We ran r2SCAN on Mg5Rh6Zn [Immm] and found that its absorption of a small sphere in water (400 to 700 nm) is 25 μm²/μm³ and its absorption of a small sphere in water (700 to 1350 nm) is 5.3 μm²/μm³.
When B4Fe2Mg [Immm] is calculated with r2SCAN, the mean Bader basin volume (Mg) is 4.3 Å³, the mean Bader basin volume (Fe) is 9.7 Å³ and the mean Bader basin volume (B) is 8.9 Å³.
When CP2Ru2Sr2 [C2/m] is calculated with r2SCAN, the elastic constant (C46) is 2.0 GPa.
We ran r2SCAN on Dy2HfS5 [Pnma] and found that its shear modulus is 51.0 GPa, its Young's modulus is 129 GPa, its Poisson ratio is 0.27, its density is 6.84 g/cm³, its hydrostatic bulk modulus is 93.2 GPa and its universal anisotropy index is 0.09.
We ran r2SCAN on AlFe8Y3 [R3m] and found that its volume is 15.8 Å³ per atom.
We ran r2SCAN on CaPd2Cu3 [P6/mmm] and found that its volume is 15.9 Å³ per atom.
We ran r2SCAN on YCuZnIn [F-43m] and found that its formation energy is -0.37 eV per atom.
We ran r2SCAN+rVV10 on Ga2STe2 [Cc] and found that its electron density of states mass is 0.51 m_e, its effective density of conduction states at 300 K is 9.2e+18 per cm³, its distance to the next conduction band is 0.01 eV, its hole mass is 1.1 m_e, its hole density of states mass is 2.8 m_e and its effective density of valence states at 300 K is 1.2e+20 per cm³.
We ran r2SCAN on Ir2RhSn4 [R-3m] and found that its volume is 20.3 Å³ per atom.
We ran r2SCAN+rVV10 shifted to the HSE06 gap on K2NdP2S7 [P21/c] and found that its refractive index at 589 nm (at 36° from c) is 2.19, its refractive index at 589 nm (along b) is 2.25 and its refractive index at 589 nm (at 53° from a) is 2.32.
We ran r2SCAN+U on Mo9O25 [Pc] and found that its distance to the next valence band of its spin is 0.00 eV.
We ran r2SCAN on MoRh6Sc [P4/mmm] and found that its width of hyperbolic range is 0.00 eV and its mean interband ε2 from 800 to 2500 nm is 59.